Computed values

product complex of the gas-phase reaction H2O + Si(OH)3(Si(OH)3) → SiH(OH)3 + Si(OH)4, singlet; second reactant: a molecular model of an oxygen vacancy, which is an Si-Si bond; surface modeled: silica | ωB97M-V//ωB97X-D3(BJ) (remark: not checked against measurements) | enthalpy relative to the separated reactants at 298 K -184.0 kJ/mol
Si2H6/(2×2)-O/Ir(111) with a quarter monolayer of fcc-site O, coverage 0.98 per nm², reacted: split into SiOH (with O from the surface, on Ir), 4 × H (on Ir) and SiH (on Ir and O), 4 Si-H and 1 Si-Si bonds opened | r²SCAN+rVV10 | adsorbate-induced work-function shift, Δφ -0.54 eV
gaseous SeHMe, name: hydrido(methyl)selenium | binary-encounter-Bethe (BEB) theory on Hartree-Fock orbitals with an ωB97M-V threshold (remark: not checked against measurements) | peak value of the total electron ionisation cross-section Q_ion 7.75 Å² | electron energy at the peak of the ionisation cross section 62 eV
amorphous SiO2 with 4.1×10¹⁴ OH/cm², MoCl5 adsorbed on a full inhibitor layer of pinacolborane (bound by HBpin + H* → BC6H12O2* + H2; 2.8 per nm²), 1.45 nm² surface unit cell | transition-state theory on HSE06-D3(BJ)//r²SCAN+rVV10 (remark: not checked against measurements; one patch of a glass that a learned potential made; the reference layer relaxed to a lower form; the slab has a lower form; with estimated vibrations) | activation energy of non-dissociative desorption at 400 °C (Arrhenius) 0.61 eV | log10 of the molecular desorption rate constant in s⁻¹ at 250 °C 10.7 | log10 of the molecular desorption rate constant in s⁻¹ at 400 °C 12.0 | log10 of the molecular desorption rate constant in s⁻¹ at 550 °C 12.8
the reaction CCHCHCCHO* + O* → CCHCHCCO* + OH* on Rh(211) | RPBE//rev-vdW-DF2 (remark: not checked against measurements) | reaction energy relative to isolated adsorbed species, without coadsorbate interactions -0.28 eV
the reaction C2H5* → CH3CH* + H* on Ni/Si-terminated NiSi(111) | harmonic transition-state theory on RPBE//rev-vdW-DF2 (remark: the barrier may be too low, as DFT didn't follow the whole path) | log10(k1/s⁻¹), forward step, T = 200 °C -1.2 | log10(k1/s⁻¹), forward step, T = 300 °C 1.2 | log10(k1/s⁻¹), forward step, T = 400 °C 3.0 | log10(k_rev/s⁻¹) at 300 °C, per site at unit coverages 3.3
amorphous 5:1:3 indium-gallium-zinc oxide, In atom (bonded to 6 O; 3.89 Å from the defect) at an O vacancy holding one H (charge +1; as H on metal; the missing O was bonded to 2 In, 1 Ga and 1 Zn; nearest metals In at 2.0 Å, In at 2.2 Å, Zn at 2.5 Å, Ga at 2.8 Å and Zn at 3.6 Å) | HSE06 on r²SCAN geometries (remark: such values missed their lab check, which had only other elements; a learned potential made the glass; the structure isn't a minimum in HSE06) | ¹¹⁵In quadrupolar coupling constant C_Q 106 MHz
amorphous SiBCN with 8% H (modelled as Si28B24N54C8H10), one Ne atom, at one cell's lowest site, centred 2.47 Å from the nearest atom of the undisturbed glass, closest contact Ne to H 2.49 Å | rev-vdW-DF2 on r²SCAN+rVV10 geometries (remark: not checked against measurements; the glass is a bond-switching model) | solution energy E_sol (gas-phase reference, negative = bound) -0.12 eV